Simulation summary

crystal; space group; case; method; remark; result
Rb₂OsO₂F₄; C2/m; shear strain of +1.5% between the [010] and [100] directions; DFT (PBEsol); without LO-TO splitting; top zone-centre optical mode 934 1/cm
HgPbSe₂; P-4m2; under biaxial strain of +2% in the (110) plane; M11; -; computed energy gap 4.54 eV
LaInCN₂O₂; P3m1; -; DFT (LDA); -; heat of formation -1.52 eV atom⁻¹
Mg₂Hg₅S₇; R3m; shear strain of +1.5% between the [0001] and [1-100] directions; hybrid DFT (HSE06); -; "avg. NN distance r_NN 2.515 Å; minimum first-shell coordination distance d_min of Mg 2.454 Å; d_max from Mg to its first coordination shell 2.491 Å"
AuCuSc₂O₄; P-6m2; at 4 GPa; GLLB-SC; -; computed energy gap 3.52 eV
CrCo₂Al; I4/mmm; -; DFT (PBEsol); -; "density of states within about 0.4 eV of the Fermi energy 0.934 states/eV per atom; spin polarization around the Fermi energy 88.35 %; maximum local spin moment 1.458 μ_B"
DyYV₂O₈; I-4m2; -; SOGGA; -; heat of formation -3.01 eV atom⁻¹
WNbC; P-3m1; -; WC; -; density of states within about 0.2 eV of the Fermi energy 0.392 states/eV per atom